Ba2InSnTe5 (space group Cmc21) | r2SCAN+rVV10 | electrons per atom (filled shells, Ba 5p): 6.0 | band centre from the Fermi level (filled shells, Ba 5p): -13.18 eV | electrons per atom (filled shells, In 5s): 1.1 | band centre from the Fermi level (filled shells, In 5s): -6.01 eV | electrons per atom (filled shells, In 5p): 1.8 | electrons per atom (filled shells, Sn 5s): 1.7
RhPt2Zn4 (space group I4/mmm) | r2SCAN | electrons per atom (filled shells, Rh 4d): 8.8 | band centre from the Fermi level (filled shells, Rh 4d): -2.38 eV | electrons per atom (filled shells, Pt 5d): 9.4 | band centre from the Fermi level (filled shells, Pt 5d): -3.56 eV | electrons per atom (filled shells, Zn 3d): 10 | band centre from the Fermi level (filled shells, Zn 3d): -7.38 eV
La5CoRe3O16 (space group P-1) | r2SCAN+U | electrons per atom (filled shells, Re 5d): 4.3 | band centre from the valence band top (filled shells, Re 5d): -5.42 eV | electrons per atom (filled shells, O 2p): 4.8 | band centre from the valence band top (filled shells, O 2p): -4.53 eV
I6K2MnSn (space group #148) | r2SCAN+U+rVV10 | electrons per atom (filled shells, K 3p): 6.0 | band centre from the valence band top (filled shells, K 3p): -13.40 eV | electrons per atom (filled shells, Mn 3d): 5.3 | band centre from the valence band top (filled shells, Mn 3d): -4.22 eV | electrons per atom (filled shells, Sn 5s): 1.9 | band centre from the valence band top (filled shells, Sn 5s): -5.39 eV
O8P2VZr (space group #12) | r2SCAN+U | electrons per atom (filled shells, O 2p): 5.0 | band centre from the valence band top (filled shells, O 2p): -5.70 eV
Hf2Ir2La (space group #139) | r2SCAN | electrons per atom (filled shells, Ir 5d): 7.9 | band centre from the Fermi level (filled shells, Ir 5d): -3.12 eV
Ge2RhRuSr (space group #119) | r2SCAN | electrons per atom (filled shells, Ge 4p): 2.9 | band centre from the Fermi level (filled shells, Ge 4p): -3.25 eV
Cl6PuTl (space group #148) | r2SCAN+U | electrons per atom (filled shells, Cl 3p): 5.2 | band centre from the valence band top (filled shells, Cl 3p): -1.58 eV
ClFINp (space group #160) | r2SCAN+rVV10 | electrons per atom (filled shells, Cl 3p): 5.4 | band centre from the valence band top (filled shells, Cl 3p): -3.90 eV | electrons per atom (filled shells, F 2p): 5.4 | band centre from the valence band top (filled shells, F 2p): -6.41 eV
RbNaHgI4 (space group P21/m) | r2SCAN+rVV10 | electrons per atom (filled shells, Rb 4p): 6.0 | band centre from the valence band top (filled shells, Rb 4p): -10.22 eV | electrons per atom (filled shells, Hg 5d): 10 | band centre from the valence band top (filled shells, Hg 5d): -6.11 eV | electrons per atom (filled shells, I 5p): 5.6 | band centre from the valence band top (filled shells, I 5p): -1.25 eV
Mg5Cu4 (space group C2/m) | r2SCAN | electrons per atom (filled shells, Cu 3d): 9.9 | band centre from the Fermi level (filled shells, Cu 3d): -3.16 eV
CdZnSe2 (space group I-42d) | r2SCAN+rVV10 | electrons per atom (filled shells, Cd 4d): 10 | band centre from the valence band top (filled shells, Cd 4d): -7.96 eV | electrons per atom (filled shells, Zn 3d): 10 | band centre from the valence band top (filled shells, Zn 3d): -6.32 eV | electrons per atom (filled shells, Se 4p): 5.2 | band centre from the valence band top (filled shells, Se 4p): -2.27 eV
IrPtSb4 (space group P21/c) | r2SCAN | electrons per atom (filled shells, Ir 5d): 8.2 | band centre from the Fermi level (filled shells, Ir 5d): -2.53 eV | electrons per atom (filled shells, Pt 5d): 9.0 | band centre from the Fermi level (filled shells, Pt 5d): -3.53 eV | electrons per atom (filled shells, Sb 5s): 1.7 | band centre from the Fermi level (filled shells, Sb 5s): -9.14 eV
ScSn2Zr2 (space group #127) | r2SCAN | electrons per atom (filled shells, Sn 5p): 3.0 | band centre from the Fermi level (filled shells, Sn 5p): -2.71 eV
CoZr2 (space group #62) | r2SCAN | electrons per atom (filled shells, Zr 4d): 3.1 | band centre from the Fermi level (filled shells, Zr 4d): -1.98 eV | electrons per atom (filled shells, Co 3d): 7.9 | band centre from the Fermi level (filled shells, Co 3d): -1.91 eV
La2Sn3Zn3 (space group #47) | r2SCAN | electrons per atom (filled shells, Sn 5s): 1.5 | band centre from the Fermi level (filled shells, Sn 5s): -7.14 eV | electrons per atom (filled shells, Sn 5p): 2.8 | band centre from the Fermi level (filled shells, Sn 5p): -2.41 eV
Cu3La2PdSb4 (space group #115) | r2SCAN | electrons per atom (filled shells, Cu 3d): 9.8 | band centre from the Fermi level (filled shells, Cu 3d): -3.56 eV | electrons per atom (filled shells, Sb 5s): 1.6 | band centre from the Fermi level (filled shells, Sb 5s): -9.95 eV | electrons per atom (filled shells, Sb 5p): 3.7 | band centre from the Fermi level (filled shells, Sb 5p): -3.63 eV
RbGd(SO4)2·H2O (space group #14) | r2SCAN | electrons per atom (filled shells, Rb 4p): 6.0 | band centre from the valence band top (filled shells, Rb 4p): -7.96 eV | electrons per atom (filled shells, Gd 5d): 1.1 | band centre from the valence band top (filled shells, Gd 5d): -4.02 eV | electrons per atom (filled shells, Gd 4f): 7.1 | band centre from the valence band top (filled shells, Gd 4f): -2.50 eV
PdSiV (space group #62) | r2SCAN | electrons per atom (filled shells, V 3d): 3.9 | band centre from the Fermi level (filled shells, V 3d): -1.71 eV | electrons per atom (filled shells, Pd 4d): 9.2 | band centre from the Fermi level (filled shells, Pd 4d): -4.59 eV | electrons per atom (filled shells, Si 3p): 3.1 | band centre from the Fermi level (filled shells, Si 3p): -4.01 eV
FMoNa3O4 (space group #62) | r2SCAN | electrons per atom (filled shells, Mo 4d): 3.5 | band centre from the valence band top (filled shells, Mo 4d): -3.11 eV | electrons per atom (filled shells, O 2p): 4.9 | band centre from the valence band top (filled shells, O 2p): -1.37 eV | electrons per atom (filled shells, F 2p): 5.8 | band centre from the valence band top (filled shells, F 2p): -0.90 eV
AgBiTi6 (space group #38) | r2SCAN | electrons per atom (filled shells, Bi 6p): 3.8 | band centre from the Fermi level (filled shells, Bi 6p): -4.01 eV
AgAu3Zn4 (space group #166) | r2SCAN | electrons per atom (filled shells, Ag 4d): 9.9 | band centre from the Fermi level (filled shells, Ag 4d): -5.39 eV | electrons per atom (filled shells, Au 5d): 9.8 | band centre from the Fermi level (filled shells, Au 5d): -5.18 eV | electrons per atom (filled shells, Zn 3d): 10 | band centre from the Fermi level (filled shells, Zn 3d): -7.93 eV
Cu4S4Sc (space group #121) | r2SCAN | electrons per atom (filled shells, Cu 3d): 9.7 | band centre from the Fermi level (filled shells, Cu 3d): -2.04 eV | electrons per atom (filled shells, Sc 3d): 2.0 | electrons per atom (filled shells, S 3p): 4.9 | band centre from the Fermi level (filled shells, S 3p): -3.60 eV
C22H24O2 (space group #2) | r2SCAN+rVV10 | electrons per atom (filled shells, C 2p): 2.9 | band centre from the valence band top (filled shells, C 2p): -4.24 eV | electrons per atom (filled shells, H 1s): 0.8 | band centre from the valence band top (filled shells, H 1s): -5.04 eV | electrons per atom (filled shells, O 2p): 4.6 | band centre from the valence band top (filled shells, O 2p): -2.80 eV